DFT results

Sr2Bi2S5 in C2/m / DFT-PBEsol / mean electronic relative permittivity: 9.664 / long-wavelength refractive index (mean over directions): 3.109
wurtzite BeTe in P63mc, +1.5% biaxial strain in the (11-20) plane, other dimensions held / DD-RSH-CAM / calculated smallest direct gap: 3.618 eV [experiment: unstrained BeTe (zinc blende, F-43m): smallest direct gap 4.1 eV (300 K, optical reflection)]
Cd6S5Te in P3m1 / DFT-r2SCAN / density: 4.953 g/cm³ / mean distance to the nearest neighbour: 2.569 Å / lattice constant a: 4.240 Å / lattice constant c: 20.72 Å / mean distance from the Cd site to its 4 nearest neighbours: 2.598 Å
LiSiNO in Pmmn / DFT-PBEsol / calculated smallest direct gap: 4.038 eV
MgYCu2 in P4/mmm / DFT-r2SCAN / resistivity from phonons at 300 K (in the basal plane): 19.54 μΩ cm / resistivity from phonons at 300 K (along c): 16.05 μΩ cm / electron-phonon coupling constant λ: 0.512 / electrons' mean free path at 300 K: 6.162 nm
FrBiCl6 in R-3 / DFT-r2SCAN (remark: without LO-TO splitting) / highest zone-center phonon frequency: 281 cm⁻¹
NaLi2KI4 in I-42m / DFT-r2SCAN / density: 2.897 g/cm³ / mean distance to the nearest neighbour: 2.927 Å / lattice constant a: 6.871 Å / lattice constant c: 14.17 Å / mean distance from the K site to its 4 nearest neighbours: 3.370 Å
Bi2OS2 in P4/nmm, +3% biaxial strain in the (110) plane / r²SCAN+D3(BJ) / energy relative to the unstrained cell: 17.60 meV/atom / mean in-plane stress, positive in tension: 3.982 GPa
Mg3Zn4Se7 in R3 / PET-OMat-S (machine-learned potential) / lowest optical phonon at the zone centre (negative if imaginary): 67.85 cm⁻¹
Pb4CdHgS4Se2 in P1 / DFT-HSE06 / formation energy: -0.5 eV per atom
AgBS2 in C2/c, -2% biaxial strain in the (001) plane / r²SCAN+D3(BJ) (remark: doubtful: it relaxed to a cell whose proportions differ from the given one's by over 8%) / energy relative to the unstrained cell: 4.589 meV/atom / mean in-plane stress, positive in tension: -2.031 GPa
FePb2 in I4/mcm / PBEsol+SOC / density of states within about 0.2 eV of the Fermi level: 0.794 states/eV per atom / largest spin moment on one atom: 2.493 μB / largest orbital moment on one atom, in size: 0.202 μB